Computed values

| Formula | Symmetry | Case | Functional | Bulk modulus [GPa] |
|---|---|---|---|---|
| Cu2Al3 | P-3m1 | - | DFT (r2SCAN) | 118 |
| orthorhombic BCoCr | Pnma | - | DFT-PBE | 295 |
| C14 Nb2Ni3Si | - | - | DFT (r2SCAN) | 223 |
| cubic MnOs | Pm-3m | - | DFT (r2SCAN) | 260 |
| orthorhombic B6Ni3Sc2 | Cmmm | - | DFT-PBE | 201 |
| tetragonal TaVW | I4mm | - | DFT (r2SCAN) | 232 |
| tetragonal La2N2Ta | P4/nmm | - | DFT (r2SCAN) | 133 |
| NiAl2CrO6 | P1 | - | r²SCAN+U | 228 |
| YCu2 | P6/mmm | - | DFT (r2SCAN) | 88 |
| monoclinic mercuric bromoiodide (HgIBr) | P21 | - | r²SCAN+rVV10 | 12 |
| tetragonal Os2Si2Th | I4/mmm | non-spin-polarized | DFT (r2SCAN) | 191 |
| monoclinic Cl2F5Fe2Rb | P21/m | - | r²SCAN+rVV10 | 19 |
| orthorhombic Br4GeNa2 | Cmmm | - | r²SCAN+rVV10 | 18 |
| cubic Os2TaZn | Fm-3m | - | DFT-PBE | 259 |
| Rb2MgSb4O12 | P-31m | - | r²SCAN+rVV10 | 43 |
| cubic Ba2CoO6W | Fm-3m | - | r²SCAN+U | 141 |